Simulation summary

Within DFT-HSE06, a substitutional Cr impurity at the Ga site in Ga1 N1 (charge 0, spin 3/2, about C1 symmetry, nucleus: Ga with 4 N at 1.95 Å, 3.2 Å from the atom with the most spin) (remark: the isotropic part lacks core polarization) is found to have a gallium-69 hyperfine parameter along the principal axis of weakest coupling of 24.3 MHz, a middle principal value of A(⁶⁹Ga) by magnitude of 24.6 MHz and a ⁶⁹Ga A-tensor eigenvalue of largest magnitude of 28.3 MHz. Within DFT-HSE06, a substitutional Co impurity at the Ga site in beta-Ga2O3 (charge -1, spin 3/2, on the Ga site with 6 O at a mean 2.00 Å, about Cs symmetry, nucleus: Ga with 4 O at 1.84 Å, 3.44 Å from the atom with the most spin, mean of 2 alike) (remark: the isotropic part lacks core polarization) is found to have a gallium-69 hyperfine parameter along the principal axis of weakest coupling of 1.82 MHz, a middle principal value of A(⁶⁹Ga) by magnitude of 2.49 MHz and a ⁶⁹Ga A-tensor eigenvalue of largest magnitude of 3.24 MHz. Within DFT-HSE06, a vacancy of Ga in zinc-blende GaAs (space group F-43m) (charge 0, spin 3/2, about C3v symmetry, nucleus: Ga with 4 As at 2.45 to 2.46 Å, 6.19 Å from the atom with the most spin, mean of 3 alike) (remark: rough, as it's sensitive to the k-mesh; the isotropic part lacks core polarization) is found to have a gallium-69 hyperfine parameter along the principal axis of weakest coupling of 4.65 MHz, a middle principal value of A(⁶⁹Ga) by magnitude of 4.74 MHz and a ⁶⁹Ga A-tensor eigenvalue of largest magnitude of 7.76 MHz. Within DFT-HSE06, N on O's site next to a vacancy of O in InGaZnO4 (space group P2/m) (Ga and Zn ordered in rows, charge 0, spin 1/2, on the O site with 2 Ga and 2 Zn at a mean 1.99 Å and the O site with 2 Ga and 2 Zn at a mean 2.03 Å, about C1 symmetry, nucleus: Ga with 4 O at 1.90 to 2.07 Å, with the most spin) (remark: this charge is never the stable one; the isotropic part lacks core polarization) is found to have a gallium-69 hyperfine parameter along the principal axis of weakest coupling of 1479 MHz, a middle principal value of A(⁶⁹Ga) by magnitude of 1479 MHz and a ⁶⁹Ga A-tensor eigenvalue of largest magnitude of 1625 MHz.